| Crystal | System | Functional | Remark | Result |
|---|---|---|---|---|
| amorphous LaAlO3 | reaction Al-O + NH3 → Al-NH2 + H-O of one molecule with one Al-O bond, at one 1.81 Å bond picked as typical, with the attacked Al bonded to 4 O, and the leaving O to 2 Al and 2 La at angles of 94°, 97° and 158° to the bond | r2SCAN on r2SCAN+rVV10 geometries | not checked against measurements; a learned potential made the glass; other bonds change too; the search is unsure in glasses with a metal | pre-reactive complex energy relative to the separated reactants (free molecule and empty glass) 0.75 eV |
| hydroxylated (101) surface of α-cristobalite SiO₂, 4.9 OH nm⁻², all single silanols | reaction O-V(NMe2)3* + H2O + H2O → O-V(NMe2)2(OH)* + HNMe2 + H2O (co-reactant's ligand exchange; following O-H* + V(NMe2)4 → O-V(NMe2)3* + HNMe2; the grafted V is bonded to one O of the surface), cell cross-section 1.63 nm² parallel to the surface | HSE06-D3(BJ)//r2SCAN+rVV10 | not checked against measurements; the reference surface isn't in its lowest form; the reference surface relaxed to a lower form | co-adsorption energy of both molecules before reaction, negative if bound -0.53 eV; reaction energy from separated reactants to separated products -0.02 eV; E(separated products, best site found) − E(separated reactants) -0.35 eV; energy change from separated reactants to products still adsorbed on the surface -0.97 eV; total desorption energy of the two gaseous products 0.94 eV |
| the gas-phase reaction CuCp(PMe3) → CuCp + PMe3 | - | a collision-limit estimate on ωB97M(2)//PBE0-D3(BJ) | not checked against measurements | log10 of the upper limit to the high-pressure-limit rate constant (s⁻¹) at 200 °C -9.4; log10 of the upper limit to the high-pressure-limit rate constant (s⁻¹) at 300 °C -4.6; log10 of the upper limit to the high-pressure-limit rate constant (s⁻¹) at 400 °C -1.3 |
| Al(N(CH3)2)2(hfac) adsorbed on Al/Cu-terminated η2-CuAl(001) (axes b < c < a) | hfac: hexafluoroacetylacetonate | rev-vdW-DF2 | - | vibrational zero-point energy change accompanying adsorption 0.01 eV; net adsorbate charge (Bader partitioning of the electron density) -2.03 e; adsorption-induced work function change at a coverage of one adsorbate per 1.48 nm² 0.20 eV; maximum harmonic vibrational wavenumber of the adsorbate 3100 cm⁻¹ |